Calculated properties

| Formula | Symmetry | Case | Theory | Remark | Result |
|---|---|---|---|---|---|
| gas-phase dissociation Ni(vtms)(CO)3⁻ (rearranged) → Ni(vtms)(CO)2⁻ + CO | - | vtms: vinyltrimethylsilane | ωB97M-V//ωB97X-D3(BJ) | not checked against measurements; the double hybrid and the other functionals disagree | dissociation energy at 0 K 0.28 eV |
| cubic GaAs | F-43m | Al_Ga substitutional defect at a 90° Shockley partial with As core, Burgers vector 1/6⟨112⟩, line along ⟨110⟩, glide plane (111), core structure: glide set, with the double-period reconstruction, one defect per 16.0 Å of line | DFT-r2SCAN | this method missed its lab check in Si; only the best place tried, as it's hardly bound or is repelled | binding energy to the dislocation (positive if they attract, charge 0) 0.02 eV |
| ZB InP | - | vacancy-S pair (V_{In}–S_{P}), ground-state configuration in each charge state | DD-r²SCAN | - | transition level above valence band (-1/-2) 0.73 eV; pressure coefficient of the transition level's height above the valence band (-1/-2) -28 meV/GPa; pressure coefficient of the transition level's depth below the conduction band (-1/-2) 116 meV/GPa |
| OH⁻-induced splitting of the Ge–N bond in the oxidized germanium nitride surface model GeF3-NH2 under aqueous conditions | - | associative alternative to the lowest reaction path identified, at 1 M etchant with 3 more explicit waters | PBE0-D3(BJ)/SMD//B3LYP-D4 | this method missed its lab check | Gibbs energy barrier at 25 °C (largest rise from the reactants or any minimum reached first) 46.7 kJ/mol |
| decomposition of SiHCl3* to SiHCl2* + Cl* over silicon-terminated TaSi2(10-12) with preadsorbed fluorine (15.7 atoms/nm²) | - | in-plane cell area 1.53 nm² | rev-vdW-DF2 | the layer has a lower arrangement that the search missed; the surface itself rearranges; counts from the reactant's rearranged layer; the top may be too high, as its layer is in a higher form than the reactant's; the search may have missed a lower arrangement of the layer; may include a further rebuilding of the surface; further bonds break past the saddle | Si-Cl distance in the transition state (breaking bond) 2.71 Å; magnitude of the transition state's imaginary frequency (rigid slab) 81 cm-1; net Bader charge on the adsorbate in the transition state -0.58 e; zero-point correction to the forward barrier -0.08 eV |
| OH adsorbed on Co(0001) precovered with 1 ML H in fcc hollows | - | molecular adsorbate, areal density 1.19 nm⁻² | r²SCAN+rVV10 | at best metastable, as a reacted form is lower in r2SCAN+rVV10; a bond of the surface opens | shortest bond from adsorbate O to surface Co 2.00 Å; largest change in O-H bond length on adsorption -0.013 Å |
| diamond cubic Si | Fd-3m | Ga on Si's site next to Se on Si's site, in its lowest form at each charge | DFT-r2SCAN | - | lowest principal value of the elastic dipole (positive if it expands the crystal) (charge 0) 1.8 eV; middle principal value of the elastic dipole (positive if it expands the crystal) (charge 0) 5.4 eV; highest principal value of the elastic dipole (positive if it expands the crystal) (charge 0) 5.4 eV |
| gaseous V(NH2)3 | - | name: triamidovanadium | G0W0@ωB97X-D3(BJ)//ωB97X-D3(BJ) | not checked against measurements | binding energy of occupied level 7 (counted from the highest, with levels of like energy grouped) 12.3 eV; binding energy of occupied level 8 (counted from the highest, with levels of like energy grouped) 12.6 eV; binding energy of occupied level 9 (counted from the highest, with levels of like energy grouped) 13.2 eV; binding energy of occupied level 10 (counted from the highest, with levels of like energy grouped) 13.4 eV; binding energy of occupied level 11 (counted from the highest, with levels of like energy grouped) 15.8 eV; binding energy of occupied level 12 (counted from the highest, with levels of like energy grouped) 25.4 eV |
| Hf-site Zn near the a-HfO2/a-In3GaZn2O8 interface | - | 7-coordinated site (all O) in amorphous HfO2, 2.5 Å away from interface 2 | DFT-HSE06 | one site in one model; shallow levels aren't counted; includes a wider rearrangement of the stack | stable charge with the Fermi level at the VBM of amorphous In3GaZn2O8 0.00 e; stable charge with the Fermi level at the CBM of amorphous In3GaZn2O8 -2 e |
| amorphous ternary oxide containing gallium and zinc in a mole ratio of 1 to 2 | - | Zn atom (bonded to 4 O; 3.77 Å from the defect) at an O vacancy with one H 2.8 Å away (charge -1; as H on metal; the missing O was bonded to 3 Ga; the metals nearest to the vacant site are Ga at 1.5 Å, Ga at 1.6 Å, Ga at 2.5 Å, Zn at 3.3 Å and Zn at 3.7 Å) | DFT-r2SCAN | such values missed their lab check; a learned potential made the glass; metals trap two of the electrons, and in HSE06 such forms are almost never as stable as charge +1 | quadrupole coupling C_Q of ⁶⁷Zn -14.0 MHz; field-gradient asymmetry η 0.52 |
| vanadium on W's site in free-standing monolayer WSi2N4 | - | - | rev-vdW-DF2 | not checked against measurements | formation energy when neutral (from bcc V and bcc W) -0.10 eV |
| Ge(100)-(2×1), with one H on each dimer atom, after adsorbing 1.6 HCl per nm² | - | 1.28 nm² cell | RPBE//r²SCAN+rVV10 | a rebuilt layer, which a real surface needn't reach; r2SCAN+rVV10 missed its lab check on level shifts | shift of the vacuum level from the unmodified surface (against the potential deep in the slab) 0.54 eV |
| hydroxylated monoclinic ZrO2(001), with 7.5 bridging OH per nm², after replacing 0.9 OH per nm² by F | - | 1.07 nm² cell | r²SCAN+rVV10 | - | number of broken back bonds in the cell 0 |
| [Al(C6H15NO3)(H2O)5]3+ in water | - | octahedral, singlet, ligand bound by 1 alcohol O, protonated at alcohol O ×2 and amine N; ligand, in any protonation state: triethanolamine | ωB97M-V/SMD//B3LYP-D4 with no outer waters | - | Wiberg bond order from Al to the ligand's alcohol O 0.56; lowest Wiberg bond order from Al to water 0.34; highest Wiberg bond order from Al to water 0.39 |
| amorphous ternary oxide containing indium and zinc in a mole ratio of 5 to 1 | - | O atom (bonded to 3 In and 1 Zn at 2.11 to 2.31 Å), undefected host, quenched structure no. 5 | HSE06 on r²SCAN geometries | such values missed their lab check; a learned potential made the glass | quadrupole coupling C_Q of ¹⁷O 3.53 MHz |
| the reaction Al(CH3CH(CH2)CH3)F* → AlF* + CH3CH(CH2)CH3* on Al-terminated Ni2Al3(10-11) | - | - | RPBE//rev-vdW-DF2 | - | activation barrier from the adsorbed reactant 0.72 eV |
| hydroxylated m-HfO2(001) slab carrying 7.6 bridging OH groups per square nanometre | - | reaction O-H* + O-Ti(OiPr)3* → (O)2Ti(OiPr)2* + iPrOH (later ligand exchange; following O-H* + Ti(OiPr)4 → O-Ti(OiPr)3* + iPrOH; the grafted Ti is bonded to two O and one OH of the surface), in-plane supercell area of 1.06 nm² | r²SCAN+rVV10 | this method missed its lab check on barriers | activation barrier 0.70 eV; reverse barrier (from an intermediate) 0.56 eV |
| antipolar orthorhombic (Pbca) HfO2 with Y on 6.25% of the cation sites and Mo on 3.12% of the cation sites | - | stress-free, one quasi-random Hf29Y2MoO64 cell | DFT-r2SCAN | not checked against measurements | shortest edge of the pseudocubic cell 5.021 Å; middle edge of the pseudocubic cell 5.078 Å; longest edge of the pseudocubic cell 5.239 Å |
| SiMe3(NMe2) adsorbed on fluorinated α-Al2O3(0001), with 5.1 terminal F and 5.1 bridging F per nm² | - | coverage 0.73 per nm², intact | r²SCAN+rVV10 | not checked against measurements; a bond of the surface opens | adsorption energy (negative if bound) -1.66 eV |
| gas-phase dissociative electron attachment e⁻ + BMe2(NHtBu) → BMe2 + NHtBu⁻ | - | - | CCSD(T)//ωB97X-D3(BJ) | not checked against measurements | thermochemical threshold energy at 0 K 4.73 eV |
| amorphous ternary oxide containing indium and gallium in a mole ratio of 1 to 5 | - | In atom (bonded to 5 O; 3.53 Å from the defect) at an O vacancy holding two H (charge +2; as one H on metal and a hydroxyl; the missing O was bonded to 3 Ga; nearest metals Ga at 1.8 Å, Ga at 2.1 Å, Ga at 2.1 Å, Ga at 3.1 Å and Ga at 3.6 Å) | HSE06 on r²SCAN geometries | such values missed their lab check, which had only other elements; a learned potential made the glass; the sign means little, as η is near 1 | quadrupole coupling C_Q of ¹¹⁵In 286 MHz |
| COH(ads) → CO(ads) + H(ads) on the Ir(100) surface | - | - | RPBE//rev-vdW-DF2 | not checked against measurements | reaction energy (each species adsorbed separately) -1.01 eV |
| loss of one H atom from adsorbed CH3CH(CH3)NCHCH3 to the Co/Si-terminated CoSi2(110) surface, leaving CH3CH(CH3)NCCH3* and H* | - | - | harmonic transition-state theory on RPBE//rev-vdW-DF2 | - | log10 of the forward rate constant in s⁻¹ (200 °C) 8.4; log10 of the forward rate constant in s⁻¹ (300 °C) 9.3; log10 of the forward rate constant in s⁻¹ (400 °C) 9.9; log10 of the backward rate constant in s⁻¹ (300 °C, per site at unit coverages) 8.6; log10 of the reaction probability per collision from the gas (300 °C) -6.1 |
| α-cristobalite SiO2(101) with 4.9 single silanols per nm² | - | reaction Ta-O-H* + SiCl4 → Ta-O-SiCl3* + HCl (next cycle's ligand exchange; following O-H* + TaCl5 → O-TaCl4* + HCl and then O-TaCl4* + H2O → O-TaCl3(OH)* + HCl and then O-TaCl3(OH)* + H2O → O-TaCl2(OH)2* + HCl and then O-TaCl2(OH)2* + H2O → O-TaCl(OH)3* + HCl and then O-TaCl(OH)3* + H2O → O-Ta(OH)4* + HCl; the grafted Ta is bonded to one O and one OH of the surface), 1.63 nm² cell | r²SCAN+rVV10 | - | length of the new Si-O bond in the product 1.60 Å |
| cubic AlGa3P4 | P-43m | Al-site Cr, alloy with ordered site occupancies | r²SCAN with HSE06 band edges | less sure for a partly filled d or f shell; a charge may not be stable; this method missed its lab check | transition level above valence band (-1/-2) 1.99 eV; transition level below conduction band (-1/-2) 0.29 eV |
| antipolar orthorhombic (Pbca) Hf0.5Zr0.5O2 with Zn on 3.12% of the cation sites and compensating vacancies on 1.56% of the O sites | - | clamped to the polar phase's (001) plane at 0% biaxial strain, in its own lowest orientation, one quasi-random Zr16Hf15ZnO63 cell | DFT (LDA) | not checked against measurements | energy relative to the polar Pca21 film -10.0 meV per formula unit |
| (0001)-oriented hexagonal La2O3 with a hydroxylated surface carrying 10.0 OH sites per nm² | - | N atom (in C7H11HfN; bonded to 2 C and Hf; accepting 2 H bonds from O) of the adsorbed product of the step O-H* + O-Hf(C5H5)(NMe2)2* → (O)2Hf(C5H5)(NMe2)* + HNMe2 (earlier: HfCp(NMe2)3 binds at O-H and loses NMe2 as HNMe2), at a coverage of 0.83/nm² | r²SCAN on r²SCAN+rVV10 geometries | one of several forms of this termination; the surface is metastable, as it has a lower form; the product may have lower forms; a little less sure, as it converged slowly | Bader charge of N (with the core hole, counting its charge) -1.22 e; adsorbate's gain of Bader electrons with the core hole (which overstates the charge transfer) 0.20 |
| diamond (C) | - | Cl at a substitutional site, total magnetic moment 3 μB for q = 0 and 2 μB for q = -1 | DFT-r2SCAN | the spin is unsure; such energies were too low in their lab check | vertical emission energy if radiative (electron capture at charge 0) 0.53 eV; vertical photoionization energy (electron release from charge -1) 1.34 eV; vertical emission energy if radiative (hole capture at charge -1) 3.02 eV; vertical photoionization energy (hole release from charge 0) 3.83 eV |
| initial complex formed between RuF5 and SiCl2 in the gas phase en route to the insertion product Ru(SiCl2F)F4 | - | total spin 3/2 | ωB97X-D3(BJ) | - | Ru-F distance (bond that the reaction breaks) 2.05 Å; Ru-F Mayer bond order (bond that the reaction breaks) 0.36; Ru-Si distance (bond that the reaction forms) 3.23 Å; Ru-Si Mayer bond order (bond that the reaction forms) 0.05; Si-F distance (bond that the reaction forms) 1.79 Å; Si-F Mayer bond order (bond that the reaction forms) 0.63 |
| W(110) covered by half a monolayer of O in 3-fold hollow sites with (2×1) periodicity | - | band of the umbrella of CH3 bonded to Si (3 modes per cell) at the reacting site after the step SiMe3(NMe2) → SiMe3* + NMe2*, in-plane cell area of 1.1 nm² | r²SCAN+rVV10 | such values missed their lab check in r2SCAN+rVV10; the product may have lower forms | harmonic wavenumber (intensity-weighted mean) 1271 cm-1; harmonic wavenumber with D in place of H 999 cm-1 |
| near-interfacial O_i defect in a SiO2/Si3N4 stack | - | 5.8 Å into the amorphous SiO2 from interface 1, bonded to 1 O + 1 Si at charge 0, bonded to 2 Si at charge -2, Fermi level at the VBM of amorphous Si3N4, against O2 molecules | DFT-r2SCAN | one site in one model; not checked against measurements | formation energy (charge 0) 1.68 eV |
| amorphous ternary oxide containing indium and zinc in a mole ratio of 1 to 2 | - | O atom (bonded to 2 In and 2 Zn at 2.07 to 2.17 Å), undefected host, quenched structure no. 7 | DFT-r2SCAN | such values missed their lab check; a learned potential made the glass | quadrupole coupling C_Q of ¹⁷O 2.44 MHz; field-gradient asymmetry η 0.64 |